DFT results

- 2L GaS in the parallel AbbA BccB structure, with -4% biaxial strain applied, stacking notation starts at the bottom, capitals mark anions: rev-vdW-DF2 with spin-orbit coupling (remark: not checked against measurements) mean electrostatic potential at the upper layer's atoms minus the lower's -17.6 mV